First-principles data

Compound	Symmetry	Case	Theory	Remark	Electronic density of states near the Fermi level (within about 0.4 eV) [states/eV per atom]
hexagonal strontium platinum arsenide (SrPtAs)	P6_3/mmc, no. 194	-	DFT-r2SCAN	doubtful	0.450
Re2C	P63/mmc	Mn substituting for Re, 1 in 16	DFT-r2SCAN	-	0.276
rock-salt NbC	Fm-3m	neutral C vacancy, 32-atom cell	DFT-r2SCAN	-	0.367
tetragonal intermetallic Nb2Ru3Co3	P-4m2, no. 115	Au-on-Ru substitution (next to 4 Co, 4 Nb and 4 Ru), 16.7% Au doping	DFT-PBEsol	-	1.000
rhombohedral intermetallic Y3Pd4	R-3, no. 148	neutral Pd vacancy defect (site 2 of 3), 28-site supercell	BLYP	-	0.584
FeSi-type RhGe	-	Sb-on-Ge substitution, substituted fraction x = 1/16	r2SCAN+SOC	-	0.259
lautite (CuAsS)	Pnma	Ag substituting for Cu, 1 in 8	DFT-r2SCAN	-	0.076
tetragonal intermetallic Ti4Nb3Al9	P4/mmm, no. 123	neutral Al vacancy defect (next to 8 Al and 4 Ti), 32-site supercell	DFT-PBE	-	0.642